DFT results

transition-state theory on r²SCAN+rVV10 predicts that trimethylindium adsorbed on a full inhibitor layer of (dimethylamino)trimethylsilane (bound by SiMe3(NMe2) + H* → SiC3H9* + C2H7N; 2.8 per nm²) on amorphous SiO2 with 4.1 OH/nm² (in-plane cell area 1.45 nm², pressure of the gas 10 Pa) (remark: not checked against measurements; one patch of a glass that a learned potential made; the slab has a lower form; with estimated vibrations) has a log10 of the equilibrium fractional coverage by the intact molecule at 250 °C, ignoring reactions of -7.3.

transition-state theory on HSE06-D3(BJ)//r²SCAN+rVV10 predicts that 1,2-ethanedithiol adsorbed on amorphous Al2O3 with 7.2 OH per nm² (1.11 nm² cell, gas at 10 Pa) (remark: not checked against measurements; one patch of a glass that a learned potential made; the slab has a lower form) has a log10 of the equilibrium fractional coverage by the intact molecule at 250 °C, ignoring reactions of -4.0.

transition-state theory on HSE06-D3(BJ)//r²SCAN+rVV10 predicts that butylphosphonic acid adsorbed on OH-covered wurtzite CoO(0001) (5.7 bridging OH/nm²) as a model for the native oxide on Co (in-plane cell area 1.40 nm², pressure of the gas 10 Pa) (remark: not checked against measurements) has a log10 of the equilibrium fractional coverage by the intact molecule at 250 °C, ignoring reactions of 0.0.

transition-state theory on ωB97M-V//r²SCAN+rVV10 predicts that bis(ethylcyclopentadienyl)ruthenium adsorbed on a full inhibitor layer of acetic acid (bound by AcOH + OH* → C2H3O2* + H2O; 6.7 per nm²), less one molecule per cell, on amorphous HfO2 with 6.7 OH per nm² (1.19 nm² cell, gas at 10 Pa) (remark: not checked against measurements; one patch of a glass that a learned potential made; with estimated vibrations) has a log10 of the equilibrium fractional coverage by the intact molecule at 250 °C, ignoring reactions of -7.8.

transition-state theory on rev-vdW-DF2//r²SCAN+rVV10 predicts that tetrakis(dimethylamido)hafnium adsorbed on a full inhibitor layer of 1-hexyne (bound by BuCCH → C6H9* + ½ H2; 5.4 per nm²), less one molecule per cell, on bare W(110) surface (in-plane cell area 1.48 nm², pressure of the gas 10 Pa) (remark: not checked against measurements; with estimated vibrations) has a log10 of the equilibrium fractional coverage by the intact molecule at 250 °C, ignoring reactions of -11.5.

transition-state theory on r²SCAN+rVV10 predicts that isopropoxodimethylaluminium adsorbed on bare Ru(0001) (1.01 nm² cell, gas at 10 Pa) has a log10 of the equilibrium fractional coverage by the intact molecule at 250 °C, ignoring reactions of 0.0.

transition-state theory on rev-vdW-DF2//r²SCAN+rVV10 gives RuO4 adsorbed on a full inhibitor layer of benzotriazole (bound by benzotriazole → C6H4N3* + ½ H2; 4.7 per nm²), less one molecule per cell, on bare Cu(111) (1.48 nm² cell, gas at 10 Pa) (remark: not checked against measurements; it binds more strongly between the inhibitors; the adsorbed precursor is ionized, so this holds only at about one per cell; with estimated vibrations) a log10 of the equilibrium fractional coverage by the intact molecule at 250 °C, ignoring reactions of -7.1.

transition-state theory on r²SCAN+rVV10 gives bis(cyclopentadienyl)dihydridomolybdenum adsorbed on a full inhibitor layer of acetylacetone (enol) (bound by Hacac + NH2* → C5H7O2* + NH3; 3.4 per nm²) on a-Si3N4 with 4.3 NH2/nm² and 4.3 NH/nm² (in-plane cell area 1.16 nm², pressure of the gas 10 Pa) (remark: not checked against measurements; one patch of a glass that a learned potential made; the slab has a lower form; with estimated vibrations) a log10 of the equilibrium fractional coverage by the intact molecule at 250 °C, ignoring reactions of -7.4.

transition-state theory on rev-vdW-DF2//r²SCAN+rVV10 gives H2 adsorbed on Mo(110), with half a layer of O in threefold hollows (2×1) (1.12 nm² cell, gas at 10 Pa) (remark: not checked against measurements) a log10 of the equilibrium fractional coverage by the intact molecule at 250 °C, ignoring reactions of -10.3.

transition-state theory on HSE06-D3(BJ)//r²SCAN+rVV10 predicts that tricarbonyl(trimethylenemethane)ruthenium adsorbed on a full inhibitor layer of (dimethylamino)trimethylsilane (bound by SiMe3(NMe2) + H* → SiC3H9* + C2H7N; 2.5 per nm²) on a-Si2N2O with NH2, OH and NH surface densities of 1.7, 3.4 and 3.4 nm⁻² (in-plane cell area 1.18 nm², pressure of the gas 10 Pa) (remark: not checked against measurements; one patch of a glass that a learned potential made; the slab has a lower form; with estimated vibrations) has a log10 of the equilibrium fractional coverage by the intact molecule at 250 °C, ignoring reactions of -10.0.

transition-state theory on optB88-vdW//r²SCAN+rVV10 predicts that H2 adsorbed on Si(100)-(2×1), with one H on each dimer atom, carrying the product of Si-H* + RuCpEt(CO)2 → Si-RuEt(CO)2* + CpH (1.18 nm² cell, gas at 10 Pa) (remark: not checked against measurements; includes a rearrangement of the surface) has a log10 of the equilibrium fractional coverage by the intact molecule at 250 °C, ignoring reactions of -4.2.

transition-state theory on optB88-vdW//r²SCAN+rVV10 predicts that tetrakis(ethylmethylamido)hafnium adsorbed on hydroxylated m-ZrO2(-111) with 4.5 bridging OH/nm² (in-plane cell area 1.33 nm², pressure of the gas 10 Pa) (remark: not checked against measurements; includes a rearrangement of the surface) has a log10 of the equilibrium fractional coverage by the intact molecule at 250 °C, ignoring reactions of -1.2.